Q: What does HSE06 hybrid DFT give for a (10-11) slab of AgCu8 [R-3] (7.6 Å slab)?
A: The work function φ is 4.21 eV.

Q: What does r2SCAN meta-GGA give for BaIn2Ga2 [I4/mmm]?
A: The electronic DOS in a window of about ±0.2 eV centered on the Fermi energy is 0.219 states/eV per atom.

Task: estimate the SevenNet-l3i5 (machine-learned potential) result for a neutral palladium vacancy defect (site 4 of 5) in MnPd12Sb3 [P4/mmm] (32-site supercell, all Δμ = 0 relative to the elemental phases).
Answer: ΔE_f 0.92 eV

Q: What does r2SCAN+rVV10 give for a (110) slab of MgNi2H3 [Cmce] (8.0 Å slab)?
A: The work function φ is 4.02 eV.

Q: What does r2SCAN meta-GGA give for neutral germanium on the tellurium site (site 4 of 4) in Ge7SSe2Te4 [Cm] (simulation box of 42 atoms)?
A: The average outward movement of the atoms coordinating the defect site is -0.227 Å and the maximum host-atom displacement is 0.360 Å.

Task: estimate the r2SCAN meta-GGA result for a (101) slab of Mg2GeSe4 [I-42m] (10.5 Å slab).
Answer: specific surface energy 0.35 J/m^2

Q: What does rev-vdW-DF2 give for a tungsten atom occupying a scandium lattice site in Heusler ScCu2Ga [Fm-3m] (on 1 of 8 sublattice sites)?
A: The electronic DOS in a window of about ±0.4 eV centered on the Fermi energy is 0.309 states/eV per atom.

Task: estimate the vdW-DF-C09 result for MgRhPdZn [F-43m] (remark: doubtful: it includes the strain energy of another functional's geometry).
Answer: ΔH_f -0.55 eV atom⁻¹

Q: What does HSE06 hybrid DFT give for a (010) slab of Mg2Zn3SSe4 [Cm] (4.0 Å slab)?
A: The E_vac − E_VBM is 6.75 eV.

Task: estimate the HISS result for the (11-20) surface of Pb2SnS2Se [P-3m1] (8.4 Å film).
Answer: computed bandgap energy 1.78 eV

Q: What does r2SCAN+D4 give for a (100) slab of Mg2CdZn2Se5 [I-4m2] (6.2 Å slab)?
A: The specific surface energy is 0.57 J/m^2.

Q: What does PET-MAD-S 1.6 (machine-learned potential) give for a gallium atom occupying an indium lattice site (5-fold site) in CaAg2In2 [Fmmm] (on 1 of 12 sublattice sites)?
A: The substitution energy is -0.14 eV.